Calculated properties

We ran r²SCAN on Pd6Ag5Sb (palladium silver antimonide) (Immm) and found that its ΔEf is -0.20 eV per atom.
When Ba3SnAs3 (barium tin arsenide) (Pnma) is calculated with r2SCAN+rVV10, the Ba 5p orbital occupancy per atom is 6.0, the Ba 5p-band center vs. EF (occupied states) is -14.23 eV, the Sn 5s orbital occupancy per atom is 1.5, the Sn 5s-band center vs. EF (occupied states) is -7.93 eV, the Sn 5p orbital occupancy per atom is 2.5 and the As 4s orbital occupancy per atom is 1.8.
When Tb2B2C3 (Cmmm) is calculated with r²SCAN, the interband contribution to ε2 at 3 eV is 12 and the interband contribution to ε2 at 5 eV is 6.1.
When Ca2GaGe2 (calcium gallium germanide) (P4/mbm) is calculated with r²SCAN, the volume-normalised absorption cross-section of a small spherical particle in water over 400–700 nm is 15 μm²/μm³ and the volume-normalised absorption cross-section of a small spherical particle in water over 700–1350 nm is 6.9 μm²/μm³.